Simulation summary

Calculations on a Pb_Zn center in zincite (ZnO) (in its lowest form at each charge) with DFT (r2SCAN) (remark: not checked against measurements) yield a double donor level (2+/+) above Ev of 0.06 eV, a pressure coefficient of ε(+2/+1) − EV of -10 meV/GPa and a d[EC − ε(+2/+1)]/dP of 20 meV/GPa.
With r²SCAN+rVV10, we obtain for the band of the O-H stretch of hydrogen-bonded OH bonded to two Hf (one mode per cell) at the reacting site before the step O-H* + Ru(EtCp)(dmpd) → O-Ru(EtCp)* + Hdmpd (dmpd = 2,4-dimethylpentadienyl) on hydroxylated monoclinic HfO2(-111), with 2.3 terminal OH and 2.3 bridging OH per nm² (1.3 nm² cell) (remark: such values missed their lab check in r2SCAN+rVV10) a wave number (harmonic) of 3112 1/cm and a harmonic wavenumber ν̃ of the deuterated analogue (D instead of H) of 2271 1/cm.
With r²SCAN with a full core hole, we obtain for the O atom (of those within 4 Å) whose 1s level changes most at an O vacancy (charge +2) in amorphous In-Zn oxide (In:Zn = 5:1) (remark: such values missed their lab check; a learned potential made the glass; some sites aren't minima in HSE06; some sites include a lasting rearrangement of the glass) an O K-edge XANES onset shift vs. the same atom without the defect (max of 34 sites) of 0.45 eV, a 1σ dispersion of the change in onset position of the oxygen K absorption edge over 34 sites of 0.38 eV, an average defect-induced shift in the oxygen K-edge absorption onset over the 4 sites with 2 In and 1 Zn bonded neighbours, each referenced to the same atom without the defect of -0.29 eV, a mean change in the O K-edge absorption threshold of each atom on introducing the defect, over the 7 O atoms bonded to 3 In of -0.61 eV, an average defect-induced shift in the oxygen K-edge absorption onset over the 8 sites with 3 In and 1 Zn bonded neighbours, each referenced to the same atom without the defect of -0.11 eV and a mean change in the O K-edge absorption threshold of each atom on introducing the defect, over the 13 O atoms bonded to 4 In of -0.09 eV.
Calculations on an S vacancy with added 2 F near the interface of amorphous HfO2 on monolayer WS2 (1.5 Å into the monolayer WS2 from interface 1) with HSE06+D3(BJ) (remark: one site in one model) yield a net spin magnetic moment in charge state +1 of 1 μB and a maximum Hirshfeld spin moment on a single atom (O), charge state +1 of 0.64 μB.
Calculations on a Zn atom (neighbours O at 1.88, 2.03 and 2.20 Å; H at 1.56 Å; nearest metal Zn at 2.59 Å; 1.56 Å from the defect) at an O vacancy holding one H (charge -1; as H on metal; the missing O was bonded to 1 In and 3 Zn; nearest metals Zn at 1.6 Å, Zn at 1.9 Å, In at 2.1 Å, Zn at 2.5 Å and Zn at 3.1 Å) in a-InZnO (In:Zn = 1:5) with LAK ΔSCF on r²SCAN geometries (remark: not checked against measurements; a learned potential made the glass; it may ionize in a larger cell; metals trap two of the electrons, and in HSE06 such forms are almost never as stable as charge +1; without the cell's charged background, about 0.2 eV higher per unit of positive charge) yield a Zn 2p BE shift vs. mean Zn BE of the defect-free film of 0.19 eV.
With DFT (r2SCAN), we obtain for an In atom (bonded to 6 O; to 5 O without the defect; 3.48 Å from the defect) at an O vacancy with one H 2.3 Å away (charge -1; as H on metal; the missing O was bonded to 3 In; the metals nearest to the vacant site are In at 1.5 Å, In at 1.9 Å, In at 2.3 Å, In at 3.1 Å and In at 3.5 Å) in amorphous InGaZnO_x (In/Ga/Zn molar ratio 10/1/1) (remark: not checked against measurements; a learned potential made the glass; it may ionize in a larger cell; metals trap two of the electrons, and in HSE06 such forms are almost never as stable as charge +1; without the cell's charged background, about 0.2 eV higher per unit of positive charge; with the core hole its sign may differ) an initial-state chemical shift of the In 1s binding energy from its mean in the defect-free film of 0.03 eV and an initial-state ΔBE(In 1s) vs. the same atom without the defect of -0.04 eV.
Calculations on SiHF3 adsorbed on Si-terminated ZrSi2(021) (axes c < a < b) with r²SCAN+rVV10//rev-vdW-DF2 (remark: the same calculation in rev-vdW-DF2 missed its lab check) yield an adsorption energy E_ads (negative = bound) of -0.25 eV and an energy of formation from HF(g), SiH4(g) and H2(g) of -4.40 eV.
Calculations on the removal of one surface atom as H2O(g) on rearranged form of fluorinated α-Al2O3(1-102), with terminal F and bridging F, after adsorbing 4.9 HF per nm² (1.22 nm² cell) with RPBE//r²SCAN+rVV10 (remark: not checked against measurements; a rebuilt layer, which a real surface needn't reach; an upper bound) yield a lowest-energy removal cost among the sites examined, any ligands taken off the surface of 1.50 eV.
Calculations on the reaction Ru(dmbd)(CO)3* → Ru(CH3C(CH)C(CH2)CH3)(CO)3* + H* on Ru(0001) precovered with 7.5 NH per nm² (1.59 nm² cell, dmbd: 2,3-dimethylbutadiene) with r²SCAN+rVV10//rev-vdW-DF2 (remark: the same calculation in rev-vdW-DF2 missed its lab check on clean surfaces' barriers; the layer has a lower arrangement that the search missed) yield an ETS − E(gas-phase reactant) of -2.45 eV.
With r²SCAN on r²SCAN+rVV10 geometries, we obtain for an unsupported 6-cation-layer (100) slab cleaved from ferroelectric o-Hf0.5Zr0.5O2 (Pca21) (polar axis c, Hf and Zr in alternate planes, 1×2 cell, bare, doped with 1 Ta for Hf and 1 N for O per 51 Å² cell, dopants in the outermost cation layer at the face with the lower vacuum level before doping) (remark: not checked against measurements; the doped film is only metastable) a Ta substitution energy, monoclinic TaON in, monoclinic HfO2 out of -0.204 eV per Ta and a change in the vacuum-level step ΔE_vac due to doping (high-E_vac minus low-E_vac surface, labeled before doping) of 0.25 eV.
With TASK on r²SCAN geometries, we obtain for InAlP2, P-4m2 phase, with 3.12% of P replaced by S (6.8 × 10^20 cm^-3) (ordered alloy, periodic array of neutral dopants, at the undoped r2SCAN lattice, no spin-orbit coupling) (remark: the same calculation in HSE06 missed its lab check) a Drude effective mass of the dopant-free host with as many conduction electrons, modelled with rigid bands of 0.470 m_0 and a bare plasma energy for the same number of electrons in the rigid bands of the undoped host of 1.41 eV.
With r²SCAN on r²SCAN+rVV10 geometries, we obtain for the 5-cation-layer CeO2(111) slab (fluorite, Fm-3m) in vacuum (with 3 NH3 taken up on each face per 51 Å² cell) (remark: not checked against measurements) a surface formation energy (mean of both faces, relative to the crystal and free NH3 at 0 K) of 0.38 J/m^2, an energy relative to bulk fluorite (cubic, Fm-3m) and molecular NH3 at 0 K of 120.9 meV per cation and an integral adsorption energy per NH3, starting from the uncovered film (negative for exothermic uptake) of -0.491 eV.
Calculations on an O atom (neighbours Zn at 1.98 Å (which has 4 O), Zn at 2.01 Å (2 O), In at 2.19 Å (6 O), In at 2.26 Å (5 O); 2.77 Å from the defect) at an O vacancy with one H 2.1 Å away (charge 0; as H on metal; the missing O was bonded to 1 In, 1 Ga and 2 Zn; the metals nearest to the vacant site are Zn at 1.6 Å, Zn at 1.9 Å, In at 2.2 Å, Ga at 3.0 Å and Ga at 3.5 Å) in amorphous InGaZnO_x (In/Ga/Zn molar ratio 1/1/2) with HSE06 on r²SCAN geometries (remark: not checked against measurements; a learned potential made the glass; it may ionize in a larger cell; this form is never the stable one in HSE06) yield an isotropic component of the ¹⁷O hyperfine tensor of -28.6 MHz, a ¹⁷O hyperfine tensor eigenvalue closest to zero of -21.1 MHz, an intermediate-magnitude principal value of the ¹⁷O hyperfine tensor of -21.4 MHz and a largest-magnitude principal component of the oxygen-17 hyperfine interaction of -43.4 MHz.
Calculations on a Li_i-Ga_Si pair in α-quartz SiO2 (charge -1, spin 1/2, about C1 symmetry, nucleus: O with 1 Si at 1.57 Å and 1 Ga at 1.88 Å, 1.88 Å from the atom with the most spin) with DD-PBE0 on HSE06 geometries (remark: this charge is never the stable one; the sign means little, as η is near 1) yield an electric quadrupole interaction constant eQV_zz/h of O-17 of -3.15 MHz.
With harmonic transition-state theory on rev-vdW-DF2, we obtain for the reaction TiCp2(NH)* → TiCp(NH)* + (Cp)* on N/Ti-terminated TiN(100) (remark: this method missed its lab check on barriers) a log₁₀ of the forward rate constant kf (s⁻¹) at 200 °C of 10.2, a log₁₀ of the forward rate constant kf (s⁻¹) at 300 °C of 10.8, a log₁₀ of the forward rate constant kf (s⁻¹) at 400 °C of 11.2 and a common logarithm of the rate constant of the back reaction in s⁻¹ per site, at 300 °C and unit coverages of 11.3.
Calculations on an extra Ti atom in hydrogenated amorphous silicon carbonitride (SiCN:H) with 21% H (mean over cells' lowest sites) with HSE06 on r²SCAN geometries (remark: not checked against measurements; the glass is a bond-switching model; the guest binds to a flaw of the glass in some cells; inside a band) yield a transition level (4+/2+) above Ev of -0.11 eV.